Simulation summary

r2SCAN run on (110)-oriented Si slab with one Si-H bond per top atom, to which 3.2 HCl per nm² is then added, recoil ejection of Cl from the surface, chlorine at the very top of the slab, attached through 1 Cl–Si bond, recoiling perpendicularly outward, 0 K, 1.25 nm² cell (remark: Bader's method divides the host's own bonds unreliably) finished: average QTAIM charge of the Si atoms directly bonded to it before the impulse = 1.87 e